| Formula | Symmetry | Case | Method | Remark | Result |
|---|---|---|---|---|---|
| Ti4N3 | R-3m | - | PBEsol+DMFT | - | largest lasting moment of a d shell in the paramagnet 0.105 μB; largest instantaneous moment of a d shell 1.523 μB; mass enhancement of the quasiparticles 1.175 |
| monoclinic FeV$_{2}$TeS$_{5}$ | Cm | - | PBEsol+DMFT | - | largest lasting moment of a d shell in the paramagnet 2.048 μB; largest instantaneous moment of a d shell 2.381 μB |
| MnCoPd2Ni2 | P2/m | -0.75% uniaxial strain along [010] | PBEsol+DMFT | - | largest lasting moment of a d shell in the paramagnet 3.613 μB; largest instantaneous moment of a d shell 3.760 μB |
| cubic TiMnCo$_{4}$ | F-43m | - | PBEsol+DMFT | - | largest lasting moment of a d shell in the paramagnet 3.554 μB; largest instantaneous moment of a d shell 3.709 μB |
| pyrolusite (MnO$_{2}$) | - | - | PBEsol+DMFT | - | largest lasting moment of a d shell in the paramagnet 2.878 μB; largest instantaneous moment of a d shell 3.087 μB |
| orthorhombic Mn$_{2}$PtPd | Pmmm | - | PBEsol+DMFT | not the ground state | largest lasting moment of a d shell in the paramagnet 3.930 μB; largest instantaneous moment of a d shell 4.026 μB |
| tetragonal Hf$_{2}$Ni$_{2}$GaBi | P-4m2 | - | PBEsol+DMFT | - | largest lasting moment of a d shell in the paramagnet 0.007 μB; largest instantaneous moment of a d shell 1.005 μB |
| cubic NaCrF$_{6}$ | Fm-3m | on the lattice of NaMoF6 | PBEsol+DMFT | - | largest lasting moment of a d shell in the paramagnet 1.016 μB; largest instantaneous moment of a d shell 1.676 μB |
| Ru4FeAl3 | P4/mmm | - | PBEsol+DMFT | - | largest lasting moment of a d shell in the paramagnet 2.304 μB; largest instantaneous moment of a d shell 2.622 μB; mass enhancement of the quasiparticles 1.635 |
| MoGeO4 | Pmmm | - | PBEsol+DMFT | - | largest lasting moment of a d shell in the paramagnet 1.020 μB; largest instantaneous moment of a d shell 1.905 μB; mass enhancement of the quasiparticles 2.017 |
| Mn6C2O | P-421m | - | PBEsol+DMFT | - | largest lasting moment of a d shell in the paramagnet 3.599 μB; largest instantaneous moment of a d shell 3.766 μB |
| tetragonal W$_{5}$Mo | P4/mmm | - | PBEsol+DMFT | - | largest lasting moment of a d shell in the paramagnet 0.037 μB; largest instantaneous moment of a d shell 1.716 μB; mass enhancement of the quasiparticles 1.018 |
| hexagonal ZrNi$_{2}$Sb | P6$_{3}$/mmc | - | PBEsol+DMFT | - | largest lasting moment of a d shell in the paramagnet 0.082 μB; largest instantaneous moment of a d shell 0.973 μB; mass enhancement of the quasiparticles 1.228 |
| tetragonal Ti$_{2}$MnFePd$_{2}$Al$_{2}$ | P-4m2 | - | PBEsol+DMFT | - | largest lasting moment of a d shell in the paramagnet 0.735 μB; largest instantaneous moment of a d shell 1.859 μB; mass enhancement of the quasiparticles 1.728 |
| tetragonal TiCo$_{2}$Ni | I-4m2 | - | PBEsol+DMFT | - | largest lasting moment of a d shell in the paramagnet 0.659 μB; largest instantaneous moment of a d shell 1.620 μB; mass enhancement of the quasiparticles 1.927 |
| tetragonal MgRuCo$_{2}$C | P4/mmm | - | PBEsol+DMFT | - | largest lasting moment of a d shell in the paramagnet 0.544 μB; largest instantaneous moment of a d shell 1.489 μB; mass enhancement of the quasiparticles 1.960 |